Calculated properties

At the optB86b-vdW level, Tl2O (R-3m) shows a ΔHf of -0.64 eV per atom. When Tl2O (R-3m) is measured, the formation enthalpy is -178.7 kJ/mol (298 K).
According to r2SCAN, Ba₁₁Bi₉O₃₀ (P-1, #2) has a ΔHf of -2.04 eV per atom.
According to r2SCAN, AlSc₄Zn₃ (R-3m, #166) has a ΔHf of -0.43 eV per atom.
According to r2SCAN, MgPd (P4/mmm, #123) (treated as non-magnetic) has a ΔHf of -0.72 eV per atom.
At the r2SCANh level, CoPt₁₅Se₁₆ (Fmmm, #69) shows a ΔHf of -0.45 eV per atom.
According to r2SCAN, InNY₂ (Cmcm, #63) has a ΔHf of -1.22 eV per atom.
At the r2SCAN level, C₂N₃Ti₈ (R-3m, #166) shows a ΔHf of -1.31 eV per atom.
According to r2SCAN, Al₃Hf₂Zn (P6₃/mmc, #194) has a ΔHf of -0.48 eV per atom.
According to r2SCAN+rVV10, Ga₂MgSe₂Te₂ (C2, #5) has a ΔHf of -0.74 eV per atom.
At the r2SCAN+rVV10 level, IrNi₅ (C2/m, #12) shows a ΔHf of 0.01 eV per atom.
According to r2SCAN+rVV10, Co₆Dy₃Sn₅ (Immm, #71) has a ΔHf of -0.37 eV per atom.
At the r2SCAN+rVV10 level, GePtSc (Pnma, #62) shows a ΔHf of -1.15 eV per atom.
At the r2SCAN+U+rVV10 level, Ba2CuScO4 (P4/mmm) shows a ΔHf of -2.88 eV per atom.
At the HSE06 level, Ca2V3O8 (C2/m) shows a ΔHf of -2.86 eV per atom.
At the r2SCAN level, SnVZr (I4/mmm, #139) shows a ΔHf of -0.40 eV per atom.
At the HSE06 level, B₄O₁₂SnSr₂Zr (R-3, #148) shows a ΔHf of -2.78 eV per atom.